DFT results

formula; space group; functional; lowest-energy plasmon [eV]
diiron arsenide; #129; r2SCAN meta-GGA; 18.25